detailed balance with unit sticking on RPBE//rev-vdW-DF2 run on C2H2/Ir(111) adsorption system (remark: the same calculation in rev-vdW-DF2 missed its lab check on binding energies) finished: log10 k_des (s⁻¹) at 200 °C = -6.8, log10 k_des (s⁻¹) at 300 °C = -2.6, log10 k_des (s⁻¹) at 400 °C = 0.3
detailed balance with unit sticking on rev-vdW-DF2 run on AlCl3/Mo(111) adsorption system (remark: this method missed its lab check on binding energies) finished: log10 k_des (s⁻¹) at 200 °C = -24.2, log10 k_des (s⁻¹) at 300 °C = -17.1, log10 k_des (s⁻¹) at 400 °C = -12.1
detailed balance with unit sticking on r2SCAN+rVV10//rev-vdW-DF2 run on N2 adsorbed on Ru(10-11) (remark: the same calculation in rev-vdW-DF2 missed its lab check on binding energies) finished: log10 k_des (s⁻¹) at 200 °C = 5.6, log10 k_des (s⁻¹) at 300 °C = 7.5, log10 k_des (s⁻¹) at 400 °C = 8.8
detailed balance with unit sticking on RPBE//rev-vdW-DF2 run on CH3NCH2 adsorbed on Al/Sc-terminated Al3Sc(111) (remark: the same calculation in rev-vdW-DF2 missed its lab check on binding energies) finished: log10 k_des (s⁻¹) at 200 °C = 6.9, log10 k_des (s⁻¹) at 300 °C = 8.8, log10 k_des (s⁻¹) at 400 °C = 10.0
detailed balance with unit sticking on rev-vdW-DF2 run on AlH(CH3)I on Al-terminated gamma-TiAl(110) (remark: this method missed its lab check on binding energies; some starts fell apart, so it may be short-lived) finished: log10 k_des (s⁻¹) at 200 °C = -1.7, log10 k_des (s⁻¹) at 300 °C = 1.6, log10 k_des (s⁻¹) at 400 °C = 4.0
detailed balance with unit sticking on optB88-vdW//rev-vdW-DF2 run on CH3F/Rh(211) adsorption system (remark: the same calculation in rev-vdW-DF2 missed its lab check on binding energies) finished: log10 k_des (s⁻¹) at 200 °C = 10.6, log10 k_des (s⁻¹) at 300 °C = 11.1, log10 k_des (s⁻¹) at 400 °C = 11.5
detailed balance with unit sticking on r2SCAN+rVV10//rev-vdW-DF2 run on AlH2(CH2CHCH2)(ads) on IrAl(110) with Al/Ir termination (remark: the same calculation in rev-vdW-DF2 missed its lab check on binding energies; a bond is so stretched that an adsorbate may be little more than its pieces) finished: log10 k_des (s⁻¹) at 200 °C = -27.3, log10 k_des (s⁻¹) at 300 °C = -19.6, log10 k_des (s⁻¹) at 400 °C = -14.2
detailed balance with unit sticking on rev-vdW-DF2 run on HCHO adsorbed on the (110) facet of Al3Ta with Al as the terminating layer (remark: this method missed its lab check on binding energies) finished: log10 k_des (s⁻¹) at 200 °C = 1.0, log10 k_des (s⁻¹) at 300 °C = 3.8, log10 k_des (s⁻¹) at 400 °C = 5.8
detailed balance with unit sticking on r2SCAN+rVV10//rev-vdW-DF2 run on HCl adsorbed on Si-terminated tetragonal WSi2(112) (remark: the same calculation in rev-vdW-DF2 missed its lab check on binding energies) finished: log10 k_des (s⁻¹) at 200 °C = 11.3, log10 k_des (s⁻¹) at 300 °C = 11.7, log10 k_des (s⁻¹) at 400 °C = 12.0
detailed balance with unit sticking on RPBE//rev-vdW-DF2 run on CH2CCCCH2 adsorbed on Ru/Si-terminated CsCl-type RuSi(110) (remark: the same calculation in rev-vdW-DF2 missed its lab check on binding energies) finished: log10 k_des (s⁻¹) at 200 °C = 10.3, log10 k_des (s⁻¹) at 300 °C = 11.8, log10 k_des (s⁻¹) at 400 °C = 12.9
detailed balance with unit sticking on optB88-vdW//rev-vdW-DF2 run on TiI3 adsorbed on Si-terminated C54-TiSi2(111) (remark: the same calculation in rev-vdW-DF2 missed its lab check on binding energies) finished: log10 k_des (s⁻¹) at 200 °C = -11.0, log10 k_des (s⁻¹) at 300 °C = -6.0, log10 k_des (s⁻¹) at 400 °C = -2.6
detailed balance with unit sticking on optB88-vdW//rev-vdW-DF2 run on WBr5 adsorbed on W(110) (remark: the same calculation in rev-vdW-DF2 missed its lab check on binding energies; some starts fell apart, so it may be short-lived) finished: log10 k_des (s⁻¹) at 200 °C = -44.2, log10 k_des (s⁻¹) at 300 °C = -33.3, log10 k_des (s⁻¹) at 400 °C = -25.8